Calculated properties

## BiSbSeTe2 (space group P2/m), -0.75% uniaxial strain along [010]
rVV10 results
strain energy per atom: 0.310 meV per atom
uniaxial stress σ (positive in tension): -0.407 GPa